Compound	Case	Method	Remark	Ga 2p3/2 binding energy shift relative to the substrate peak [eV]	Initial-state contribution to the Ga 2p3/2 core-level shift relative to the substrate peak [eV]	Relaxation contribution to the Ga 2p3/2 chemical shift with respect to the substrate peak [eV]
a-InGaZnO₄ functionalized with OH at 6.9 groups/nm²	surface Ga atom (bonded to 4 O, and to N of the adsorbate; 1.0 Å below the adsorbate-free surface's top heavy atom) beside the adsorbed product of the step O-H* + Hf(NMe2)4 → O-Hf(NMe2)3* + HNMe2, adsorbed at an areal density of 0.86/nm²	r²SCAN ΔSCF on r²SCAN+rVV10 geometries	its lab check passed, but had no case like this; one small patch, and a learned potential made the glass; the surface is metastable, as it has a lower form; the product may have lower forms	0.14	-0.04	0.18
clean GaN(10-10) slab	surface Ga atom (bonded to 3 N, and to Cl of the adsorbate; 0.2 Å below the adsorbate-free surface's top heavy atom) beside reacted SiMe3Cl (split into C2H6ClSi (on Ga and N) and CH3 (on Ga)), adsorbed at an areal density of 1.01/nm²	r²SCAN ΔSCF on r²SCAN+rVV10 geometries	its lab check passed, but had no case like this; other products may be lower	0.46	0.38	0.08